* GaN, (101̄0)-oriented surface, 5.5 Å thick film: RPBE (remark: doubtful: it includes the strain energy of another functional's geometry) specific surface energy 1.57 J/m2